Simulation summary

At the r2SCAN with HSE06 band edges level, substitutional cerium on the silicon site in α-quartz SiO₂ (remark: less sure for a partly filled d or f shell; the carriers may be the host's own; a charge may not be stable; the host's gap may be too narrow; not checked against measurements) shows a transition level above valence band (+1/0) of 0.91 eV and a transition level below conduction band (+1/0) of 6.89 eV.

According to DFT-HSE06, C on N's site in β-Si3N4 (space group P63/m) (in its lowest form at each charge) (remark: not checked against measurements) has a transition level above valence band (+1/0) of 1.14 eV, a pressure coefficient of the transition level's height above the valence band (+1/0) of 17 meV/GPa and a pressure coefficient of the transition level's depth below the conduction band (+1/0) of -3 meV/GPa.

At the r2SCAN+rVV10 with spin–orbit coupling level, an adatom of Ti on free-standing monolayer 1T-PtS2 (remark: the same atoms are lower as another defect; one charge is never the lowest in HSE06 (negative U); such values missed their lab check) shows a transition level above valence band (+1/0) of 0.17 eV, a transition level below conduction band (+1/0) of 1.85 eV and a transition level relative to the vacuum level (+1/0) of -6.43 eV.

At the G₀W₀@r2SCAN + r2SCAN relaxation energies level, substitutional erbium on the silicon site in 3C-SiC (remark: not converged with the cell's size; not checked against measurements; 4f levels left out) shows a transition level above valence band (0/-1) of 1.08 eV.

At the DD-RSH-CAM level, Se on O's site in rutile TiO2 (space group P42/mnm) shows a transition level above valence band (+4/0) of 2.86 eV and a transition level below conduction band (+4/0) of 1.21 eV.

At the DFT-HSE06 level, a nitrogen interstitial defect in zincite (ZnO) (M_tot = 1 μ_B at q = +2, M_tot = 2 μ_B at q = +1, metastable state at q = +2) (remark: one charge is never the lowest (negative U)) shows a transition level above valence band (+2/+1) of 0.05 eV and a transition level below conduction band (+2/+1) of 2.50 eV.

According to r2SCAN with HSE06 band edges + a polaron self-interaction correction, Ga on Zr's site in HfZrO4 (space group Cmmm) (remark: the host's gap may be too narrow; the carriers probably lie mostly on the host's atoms; this method missed its lab check) has a transition level above valence band (0/-1) of 0.76 eV and a transition level below conduction band (0/-1) of 4.54 eV.

According to r2SCAN with HSE06 band edges + a polaron self-interaction correction, K on Al's site in zinc-blende AlAs (space group F-43m) (remark: may be too deep) has a transition level above valence band (-1/-2) of 1.60 eV and a transition level below conduction band (-1/-2) of 0.48 eV.

According to DFT-HSE06, Cl on Se's site in Ge4Se3S (space group P-1) (an ordered alloy, on the 2i site with 3 Ge neighbours at a mean 2.56 Å) (remark: this method missed its lab check) has a transition level above valence band (+1/-1) of 1.27 eV and a transition level below conduction band (+1/-1) of 0.19 eV.

According to DD-RSH-CAM, substitutional hafnium on the arsenic site in α-As₂Se₃ (site 4e (3 × Se, mean bond length 2.42 Å)) (remark: spin-orbit coupling matters here, and is left out; less sure for a partly filled d or f shell; a charge may not be stable; this method missed its lab check) has a transition level above valence band (+1/0) of 1.48 eV, a transition level below conduction band (+1/0) of 0.71 eV, a transition level above valence band (0/-1) of 1.68 eV, a transition level below conduction band (0/-1) of 0.50 eV, a transition level above valence band (-1/-2) of 1.89 eV and a transition level below conduction band (-1/-2) of 0.30 eV.

According to G₀W₀@r2SCAN + r2SCAN relaxation energies, a tungsten interstitial defect in B-Ta₂O₅ (remark: a lower state may be missing; spin-orbit coupling matters here, and is left out; less sure for a partly filled d or f shell; an unsure finite-size correction; the host's gap is unsure; not converged with the cell's size; not checked against measurements) has a transition level above valence band (+6/+5) of 2.54 eV, a transition level above valence band (+5/+4) of 2.82 eV and a transition level above valence band (+4/+2) of 3.12 eV.

At the DFT-HSE06 level, an oxygen interstitial next to substitutional silicon on the gallium site in InGaZnO₄ (space group P2/m) (ordered cation arrangement, most stable geometry at each charge q) (remark: the pair may not be bound; not checked against measurements) shows a transition level above valence band (+2/+1) of 0.40 eV, a pressure coefficient of the transition level's height above the valence band (+2/+1) of -35 meV/GPa and a pressure coefficient of the transition level's depth below the conduction band (+2/+1) of 58 meV/GPa.

According to G₀W₀@r2SCAN + r2SCAN relaxation energies, a tungsten interstitial defect in monoclinic Ga₂O₃ (remark: a lower state may be missing; spin-orbit coupling matters here, and is left out; less sure for a partly filled d or f shell; an unsure finite-size correction; the host's gap may be too narrow; not converged with the cell's size; not checked against measurements) has a transition level above valence band (+6/+5) of 1.70 eV.

At the DFT-r2SCAN level, a hydrogen interstitial defect next to substitutional chlorine on the oxygen site in cuprite Cu₂O (global-minimum configuration found for each charge state) (remark: not checked against measurements) shows a transition level above valence band (0/-1) of 0.69 eV, a pressure coefficient of the transition level's height above the valence band (0/-1) of -60 meV/GPa and a pressure coefficient of the transition level's depth below the conduction band (0/-1) of 78 meV/GPa.

At the G₀W₀@r2SCAN + r2SCAN+rVV10 relaxation energies level, substitutional lanthanum on the tungsten site in 2H-WSe₂ (remark: not converged with the cell's size; less sure for a partly filled d or f shell; a charge may not be stable; not checked against measurements) shows a transition level above valence band (-2/-3) of 1.36 eV.

According to DFT-HSE06, an arsenic interstitial defect in cubic Y₂O₃ (space group Ia3̄) (remark: a lower state may be missing; an unsure finite-size correction; the host's gap may be too narrow; this method missed its lab check) has a transition level above valence band (+5/+3) of 1.04 eV and a transition level below conduction band (+5/+3) of 4.61 eV.

According to DFT-HSE06, the vacancy next to the vacancy in diamond cubic Si (space group Fd3̄m) (global-minimum configuration found for each charge state) (remark: the spin is unsure) has a transition level above valence band (+1/0) of 0.17 eV, a pressure coefficient of the transition level's height above the valence band (+1/0) of -25 meV/GPa and a pressure coefficient of the transition level's depth below the conduction band (+1/0) of 7 meV/GPa.

According to dielectric-dependent range-separated hybrid r2SCAN, Mo on Se's site beside a vacancy of Se across the layer in free-standing monolayer 2H-MoSe₂ (remark: the defect holds the carrier little better than the perfect sheet does; such values missed their lab check) has a transition level above valence band (-1/-2) of 2.63 eV, a transition level below conduction band (-1/-2) of -0.20 eV and a transition level relative to the vacuum level (-1/-2) of -3.35 eV.

According to dielectric-dependent range-separated hybrid r2SCAN, interstitial Mn inside the layer in free-standing monolayer 2H-WS2 (remark: the same atoms are lower as another defect; a charge is only barely stable; such values missed their lab check) has a transition level above valence band (-1/-2) of 2.88 eV, a transition level below conduction band (-1/-2) of 0.05 eV and a transition level relative to the vacuum level (-1/-2) of -3.56 eV.

At the dielectric-dependent range-separated hybrid r2SCAN level, Os substitutional at the Mo site of freestanding single-layer 2H-MoTe₂ (remark: such values missed their lab check) shows a transition level above valence band (+2/+1) of 0.11 eV, a transition level below conduction band (+2/+1) of 1.79 eV, a transition level relative to the vacuum level (+2/+1) of -5.29 eV, a transition level above valence band (+1/0) of 0.75 eV, a transition level below conduction band (+1/0) of 1.15 eV and a transition level relative to the vacuum level (+1/0) of -4.65 eV.

According to DFT-HSE06, substitutional phosphorus on the oxygen site in monoclinic HfO₂ (space group P2₁/c) (O site in a shell of 3 Hf, mean radius 2.08 Å, charge states 0 and -1 with net moments of 1 μB and 0 μB respectively) (remark: one charge is never the lowest (negative U)) has a transition level above valence band (0/-1) of 3.26 eV and a transition level below conduction band (0/-1) of 2.46 eV.

According to HSE06 on r2SCAN geometries, an interstitial Ga atom in a-SiOₓ (x = 1.5) (lowest-energy site per supercell, averaged over supercells) (remark: not checked against measurements; the glass is a bond-switching model) has a transition level above valence band (+1/0) of 2.53 eV.

At the r2SCAN with HSE06 band edges level, a hydrogen interstitial defect in ordered Ga₀.₁₂₅Al₀.₈₇₅N (space group Cm) (alloy with an ordered atomic arrangement) (remark: a lower state may be missing; the host's gap may be too narrow) shows a transition level above valence band (+1/-1) of 3.15 eV and a transition level below conduction band (+1/-1) of 2.08 eV.

At the DD-RSH-CAM level, interstitial C in alpha-As2Te3 (space group C2/m) (remark: a charge may not be stable; a lower state may be missing; spin-orbit coupling matters here, and is left out; this method missed its lab check) shows a transition level above valence band (+4/+2) of 0.01 eV, a transition level below conduction band (+4/+2) of 0.60 eV, a transition level above valence band (+2/+1) of 0.15 eV and a transition level below conduction band (+2/+1) of 0.45 eV.